Task: estimate the VASP (HSE06) result for CH₃/H/SH-terminated Si(111) (1:1:1) at a strain of +1%.
Answer: electron affinity 3.79 eV